Simulation summary

the first transition state in the aqueous oxidation of the Si-C bond of Si(OH)F2-CH3 (a cluster model of a low-k organosilicate) by H2O2 with F⁻ (3 further explicit waters, etchant at 1 mol/L, its parts already together, multistep oxidation; at this point: Si-O forms and H transfer) was studied in ωB97M-V/SMD//B3LYP-D4, where its bond order (Wiberg) of the Si–C linkage to the departing fragment equals 0.79, its central Si atomic charge (IAO) equals 1.88 e, its intrinsic atomic orbital (IAO) charge of the departing carbon equals -0.94 e and its Wiberg index for the partially formed Si-O bond equals 0.30.

the second transition state in the aqueous cleavage of the Si-C bond of Si(OH)3-CF3 (a cluster model of a low-k film, as made or after a plasma) by acid hydrolysis with H3O⁺ (3 further explicit waters, etchant at 1 mol/L, associative path; at this point: Si-C breaks and 2 H transfers) was studied in ωB97M-V/SMD//B3LYP-D4, where its bond order (Wiberg) of the Si–C linkage to the departing fragment equals 0.15, its central Si atomic charge (IAO) equals 1.92 e and its intrinsic atomic orbital (IAO) charge of the departing carbon equals 0.36 e.

Within ωB97M-V/SMD//B3LYP-D4, the intermediate in the aqueous cleavage of the Si-C bond of Si(OH)2-CH2 in the ring Si(OH)2CH2(SiH2CH2) (a cluster model of SiC or SiCO) by HF2⁻ (3 further explicit waters, etchant at 1 mol/L, associative path; at this point: adduct) is found to have a bond order (Wiberg) of the Si–C linkage to the departing fragment of 0.75, a central Si atomic charge (IAO) of 1.69 e, an intrinsic atomic orbital (IAO) charge of the departing carbon of -1.10 e and a Wiberg bond order of the new Si–F bond of 0.43.

Within ωB97M-V/SMD//B3LYP-D4, the intermediate in the aqueous oxidation of the Si-C bond of Si(OH)F2-CH3 (a cluster model of a low-k organosilicate) by H2O2 (3 further explicit waters, etchant at 1 mol/L, multistep oxidation; at this point: adduct) is found to have a bond order (Wiberg) of the Si–C linkage to the departing fragment of 0.77, a central Si atomic charge (IAO) of 1.87 e and an intrinsic atomic orbital (IAO) charge of the departing carbon of -0.93 e.